Calculated properties

crystal, case, functional, remark, result
SiO2/Si(110), Si atom (bonded to 4 O at 1.61 to 1.63 Å; 5.5 Å into the amorphous SiO2 from the interface) in a stack, HSE06 ΔSCF, atoms' shifts narrowly missed their lab check; one small model of the interface; the frozen core made Si's shifts 12% too large in test molecules; includes this model's interface dipole, Si 2p core-level shift with respect to the mean binding energy in the silicon interior 3.86 eV
interstitial O in amorphous InGaZnO4, "charge -2, as an oxide ion, with O bonded to Ga at 1.82 Å, Zn at 1.90 Å, Zn at 1.96 Å", r²SCAN, a learned potential made the glass, wavenumber of the highest harmonic normal mode of the defect in a frozen host 671 cm^-1; net charge on that O (Bader partitioning) -1.32 e
the reaction HCOO* → HCO* + O* on Mo(110), -, harmonic transition-state theory on RPBE//rev-vdW-DF2, -, "log10 k_fwd (s⁻¹) at 200 °C 11.4; log10 k_fwd (s⁻¹) at 300 °C 11.7; log10 k_fwd (s⁻¹) at 400 °C 12.0; log10(k_rev/s⁻¹) at 300 °C, per site at unit coverages -1.5"
amorphous In-Ga-Zn oxide (In:Ga:Zn = 4:2:3), "In atom (bonded to 5 O; 3.50 Å from the defect) at interstitial H (charge -1; as a hydroxyl; nearest metals In at 2.6 Å, In at 2.7 Å, In at 3.0 Å, Zn at 3.0 Å and In at 3.2 Å)", r²SCAN, "not checked against measurements; a learned potential made the glass; metals trap two of the electrons, and in HSE06 such forms are almost never as stable as charge +1; without the cell's charged background, about 0.2 eV higher per unit of positive charge; with the core hole its sign may differ", "In 1s BE shift (initial state only) vs. mean In BE of the defect-free film -0.25 eV; In 1s binding energy shift without final-state effects, relative to the same atom in the absence of the defect -0.56 eV"
gas-phase dissociative ionization e⁻ + RuMe(CO)2 → Ru(CO)2⁺ + CH3 + 2 e⁻, -, ωB97M-V//ωB97X-D3(BJ), not checked against measurements, "Eth (thermochemical, 0 K) 9.51 eV"
the sixth intermediate in the aqueous cleavage of the Si-N bond of Si(NH2)2(OH)-NHSiH3 (a cluster model of silicon nitride) by water (helped by H3PO4), "3 further explicit waters, etchant at 1 mol/L, associative path; at this point: adduct", B3LYP-D4/C-PCM, -, d(Si–N) for the bond to the leaving group 1.932 Å
"the aqueous oxidation of the Si-H bond of Si(OH)-H on an edge of a ten-atom cage cut from silicon and capped with H, as on a (100) face (a cluster model of silicon) by H2O2", "3 further explicit waters, etchant at 1 mol/L, multistep oxidation", ωB97M-V/SMD//B3LYP-D4, this method missed its lab check, "reactant-complex free energy at 25 °C, referenced to the free reactants 22.9 kJ mol⁻¹; Gibbs free energy of the intermediate (adduct) relative to the separated reactants at 25 °C 74.1 kJ mol⁻¹; TS2 free energy relative to the sum of the isolated reactants (H-O forms as Si-H and O-O break with H transfer, T = 25 °C) 121.1 kJ mol⁻¹; ΔGPC relative to isolated reactants (T = 25 °C) -420.4 kJ mol⁻¹"
amorphous In-Zn-O with In:Zn = 5:1, "Zn atom (bonded to 4 O; 3.80 Å from the defect) at interstitial H (charge +1; as a hydroxyl; nearest metals In at 2.4 Å, Zn at 2.5 Å, In at 2.6 Å, Zn at 2.9 Å and In at 3.2 Å)", LAK on r2SCAN geometries, such values missed their lab check; a learned potential made the glass, ⁶⁷Zn quadrupole coupling C_Q (eQV_zz/h) 21.4 MHz